- Zr4NbN4 in I4/m, (100) surface, 10.6 Å film: vdW-DF3-opt1 (remark: doubtful: it includes the strain energy of another functional's geometry) surface formation energy 2.38 J/m2
- Ba3Hf2ZrP6 in C2/m: r2SCAN meta-GGA transverse wave speed cT in a polycrystalline solid 2.868 km/s, elastic Debye temperature θD 325.0 K
- TaS2H in R3m, neutral H interstitial, 28-atom cell, from the pure elements: DFT-LDA (remark: doubtful: it includes the strain energy of another functional's geometry) E_f 1.56 eV
- MgRh2Al in P4/mmm, (110) surface, 6.4 Å film: r2SCAN meta-GGA ⟨dNN⟩ 2.551 angstrom, slab thickness between the outermost nuclei 4.577 angstrom, shortest interatomic distance d_min 2.487 angstrom